First-principles data

When Si (Fd-3m) (in uniaxial strain normal to (111), lateral lattice held) is calculated with RPBE, the true tensile stress σ at ε = 1.2% is 2.16 GPa, the true tensile stress σ at ε = 3% is 5.19 GPa, the true tensile stress σ at ε = 6% is 9.64 GPa, the true tensile stress σ at ε = 9% is 13.2 GPa, the true tensile stress σ at ε = 12% is 15.9 GPa and the true tensile stress σ at ε = 15% is 17.6 GPa.